Simulation summary

in-plane migration of the F interstitial along the Σ5 (310)[001] symmetric tilt boundary of CsCl-structure RuAl by r²SCAN (remark: not checked against measurements) => [001] migration barrier 0.29 eV, [1-30] migration barrier 2.57 eV, lowest activation energy for migration along the boundary minus that in the bulk 0.17 eV, migration barrier in the easiest direction minus the bulk's, plus the segregation energy -2.45 eV